Calculated properties

crystal & case & method & remark & minimum bond distance r$_{min}$(Al–Ni) [angstrom] & length of the longest aluminum–nickel bond [angstrom] & shortest Al-Al bond distance [angstrom] & longest Al–Al bond [angstrom] & Al(surface)-O(adsorbate) bond distance [angstrom] \\
\hline
bare NiAl(110) surface & surface Al atom (bonded to 6 Ni and 3 Al, and to O of the adsorbate; 0.2 Å above the adsorbate-free surface's top heavy atom) beside intact adsorbed N2O, 1.08 nm⁻² coverage & r²SCAN+rVV10 & at best metastable, as a reacted form is lower & 2.39 & 2.80 & 2.84 & 2.98 & 1.82 \\